Sn3S2Se4 (C2/m), sheet, 2 layers by HSE06@PBE -> ionization potential 6.69 eV